Calculated properties

Task: estimate the r²SCAN result for rhombohedral titanium tin sulfide TiSn₃S₈ (No. 166).
Answer: lattice parameter a 7.371 angstrom, c 17.48 angstrom, theoretical density 3.999 g cm⁻³ and mean distance to the closest neighbouring atom 2.511 angstrom

Q: What does GGA-PBE give for orthorhombic magnesium copper oxide Mg₂CuO₃ (No. 71) (-1.6% uniaxial strain along [010])?
A: The lattice parameter a is 3.039 angstrom, the unit-cell edge length b is 4.175 angstrom, the c is 9.083 angstrom, the theoretical density is 4.616 g cm⁻³, the mean distance to the closest neighbouring atom is 2.088 angstrom and the min. Mg–1NN distance is 2.088 angstrom.

Task: estimate the PBE+D3(BJ) result for NbMoS3Se (P3m1) (+3.6% biaxial strain in the (0001) plane).
Answer: lattice parameter a 3.368 angstrom, c 12.03 angstrom, theoretical density 5.116 g cm⁻³, mean distance to the closest neighbouring atom 2.481 angstrom, min. Nb–1NN distance 2.462 angstrom and distance from Nb to its farthest first-shell neighbor 2.601 angstrom

Q: What does GGA-PBE give for rhombohedral gold indium tin antimonide Au₂InSnSb₂ (No. 160) (+1.5% uniaxial strain along [0001])?
A: The lattice parameter a is 4.875 angstrom, the c is 23.00 angstrom, the theoretical density is 9.167 g cm⁻³, the mean distance to the closest neighbouring atom is 2.905 angstrom, the min. Sn–1NN distance is 2.878 angstrom and the distance from Sn to its farthest first-shell neighbor is 3.425 angstrom.

Task: estimate the GGA-PBEsol result for trigonal ordered In₀.₇₅Ga₀.₂₅As (No. 156).
Answer: lattice parameter a 4.219 angstrom, c 13.91 angstrom, theoretical density 5.526 g cm⁻³ and mean distance to the closest neighbouring atom 2.565 angstrom

Q: What does GGA-PBE give for hexagonal La-Ni-Pb compound LaNi₃Pb₂ (No. 191) (at 3 GPa)?
A: The lattice parameter a is 5.774 angstrom, the c is 4.084 angstrom, the theoretical density is 10.27 g cm⁻³, the mean distance to the closest neighbouring atom is 2.752 angstrom, the min. Pb–1NN distance is 2.636 angstrom and the distance from Pb to its farthest first-shell neighbor is 2.636 angstrom.

Task: estimate the GGA-PBEsol result for orthorhombic ordered Ge₁.₅Si₁.₅N₄ (No. 44).
Answer: lattice parameter a 5.652 angstrom, unit-cell edge length b 5.675 angstrom, c 8.012 angstrom, theoretical density 5.353 g cm⁻³, mean distance to the closest neighbouring atom 1.861 angstrom and min. Ge–1NN distance 1.862 angstrom

Q: What does r²SCAN give for trigonal titanium tantalum niobium carbide Ti₂Ta₃Nb₃C₄ (No. 156) (-1.5% uniaxial strain along [0001])?
A: The lattice parameter a is 3.112 angstrom, the c is 19.47 angstrom, the theoretical density is 9.815 g cm⁻³, the mean distance to the closest neighbouring atom is 2.174 angstrom, the min. C–1NN distance is 2.154 angstrom and the distance from C to its farthest first-shell neighbor is 2.191 angstrom.

Task: estimate the GGA-PBE result for Ag2ClBr (R-3m) (-3% biaxial strain in the (0001) plane).
Answer: lattice parameter a 3.932 angstrom, c 20.62 angstrom, theoretical density 5.972 g cm⁻³, mean distance to the closest neighbouring atom 2.830 angstrom, min. Cl–1NN distance 2.813 angstrom and distance from Cl to its farthest first-shell neighbor 2.813 angstrom

Task: estimate the GGA-PBE result for hexagonal Sr-Au compound SrAu₂ (No. 191) (-1.5% biaxial strain in the (0001) plane).
Answer: lattice parameter a 4.728 angstrom, c 4.022 angstrom, theoretical density 10.27 g cm⁻³, mean distance to the closest neighbouring atom 2.950 angstrom, min. Au–1NN distance 2.729 angstrom and distance from Au to its farthest first-shell neighbor 2.729 angstrom

Q: What does r²SCAN+D3(BJ) give for InGa3Se3S (P3m1) (at 1.5 GPa)?
A: The lattice parameter a is 3.739 angstrom, the c is 15.72 angstrom, the theoretical density is 5.174 g cm⁻³, the mean distance to the closest neighbouring atom is 2.454 angstrom, the min. In–1NN distance is 2.578 angstrom and the distance from In to its farthest first-shell neighbor is 2.593 angstrom.

Q: What does GGA-PBEsol give for orthorhombic Ni-Ag-Sn compound Ni₅AgSn₂ (No. 38) (at 5 GPa)?
A: The lattice parameter a is 4.265 angstrom, the unit-cell edge length b is 5.394 angstrom, the c is 9.018 angstrom, the theoretical density is 10.23 g cm⁻³, the mean distance to the closest neighbouring atom is 2.548 angstrom and the average Ag-site bond length (12 nearest neighbors) is 2.650 angstrom.

Q: What does GGA-PBEsol give for trigonal ordered Cd₀.₅Zn₀.₅Te (No. 156)?
A: The lattice parameter a is 4.424 angstrom, the c is 7.332 angstrom, the theoretical density is 5.786 g cm⁻³ and the mean distance to the closest neighbouring atom is 2.682 angstrom.

Task: estimate the GGA-PBE result for orthorhombic Ho-Fe-Bi compound HoFe₄Bi₁₂ (No. 71).
Answer: lattice parameter a 9.655 angstrom, unit-cell edge length b 9.662 angstrom and c 9.684 angstrom

Task: estimate the GGA-PBEsol result for Ge3SiO8 (Immm).
Answer: lattice parameter a 5.674 angstrom, unit-cell edge length b 6.167 angstrom, c 6.188 angstrom, theoretical density 5.736 g cm⁻³ and mean distance to the closest neighbouring atom 1.831 angstrom

Q: What does GGA-PBEsol give for rhombohedral gallium aluminum oxide GaAlO₃ (No. 155) (+1% biaxial strain in the (0001) plane)?
A: The lattice parameter a is 4.945 angstrom, the c is 13.15 angstrom, the theoretical density is 5.177 g cm⁻³, the mean distance to the closest neighbouring atom is 1.909 angstrom, the min. Al–1NN distance is 1.885 angstrom and the distance from Al to its farthest first-shell neighbor is 1.991 angstrom.

Q: What does PBE+D3(BJ) give for trigonal ordered WS₁.₂₅Se₀.₇₅ (No. 156) (-1% biaxial strain in the (0001) plane)?
A: The lattice parameter a is 3.166 angstrom, the c is 24.83 angstrom, the theoretical density is 8.722 g cm⁻³, the mean distance to the closest neighbouring atom is 2.435 angstrom, the min. Se–1NN distance is 2.522 angstrom and the distance from Se to its farthest first-shell neighbor is 2.522 angstrom.

In experiments on unstrained Ta2O5 (phase not stated), the density is 8.02 g/cm³.
Task: estimate the GGA-PBE result for orthorhombic ditantalum pentoxide (Ta₂O₅) (No. 65) (+1% biaxial strain in the (100) plane).
Answer: lattice parameter a 3.845 angstrom, unit-cell edge length b 13.28 angstrom, c 3.930 angstrom, theoretical density 7.314 g cm⁻³, mean distance to the closest neighbouring atom 1.956 angstrom and min. O–1NN distance 1.921 angstrom

Task: estimate the GGA-PBEsol result for trigonal Ti₃Mo₃C₄Si₂ (No. 156) (-0.8% biaxial strain in the (0001) plane).
Answer: lattice parameter a 3.015 angstrom, c 17.65 angstrom, theoretical density 6.402 g cm⁻³, mean distance to the closest neighbouring atom 2.184 angstrom, min. Ti–1NN distance 2.071 angstrom and distance from Ti to its farthest first-shell neighbor 2.161 angstrom

Q: What does GGA-PBE give for monoclinic ordered Ge₀.₅Si₀.₅O₂ (No. 4)?
A: The lattice parameter a is 5.064 angstrom, the unit-cell edge length b is 5.100 angstrom, the c is 7.135 angstrom, the theoretical density is 2.969 g cm⁻³ and the β angle of the conventional unit cell is 90.28 degrees.

In the lab, LaAlO3 (R-3c) shows a = 3.78 Å (perovskite) and a density of 6.51 g/cm³ (rhombohedral perovskite).
Task: estimate the GGA-PBEsol result for rhombohedral LaAlO3 (R-3c).
Answer: lattice parameter a 5.353 angstrom, c 13.04 angstrom, theoretical density 6.583 g cm⁻³ and mean distance to the closest neighbouring atom 2.016 angstrom

Q: What does PBE+D3(BJ) give for trigonal titanium platinum selenide Ti₂Pt₃Se₁₀ (No. 164) (+2.4% biaxial strain in the (0001) plane)?
A: The lattice parameter a is 3.764 angstrom, the c is 25.70 angstrom, the theoretical density is 7.745 g cm⁻³, the mean distance to the closest neighbouring atom is 2.554 angstrom, the min. Se–1NN distance is 2.519 angstrom and the distance from Se to its farthest first-shell neighbor is 2.616 angstrom.

Task: estimate the GGA-PBE result for orthorhombic calcium zinc oxide Ca₂ZnO₃ (No. 71).
Answer: lattice parameter a 3.294 angstrom, unit-cell edge length b 4.760 angstrom, c 9.807 angstrom, theoretical density 4.181 g cm⁻³, mean distance to the closest neighbouring atom 2.270 angstrom and min. O–1NN distance 2.237 angstrom

Task: estimate the GGA-PBEsol result for orthorhombic platinum palladium nickel silicide PtPd₃Ni₂Si₃ (No. 38) (+2% uniaxial strain along [100]).
Answer: lattice parameter a 3.591 angstrom, unit-cell edge length b 10.47 angstrom, c 6.235 angstrom, theoretical density 10.14 g cm⁻³, mean distance to the closest neighbouring atom 2.353 angstrom and min. Ni–1NN distance 2.288 angstrom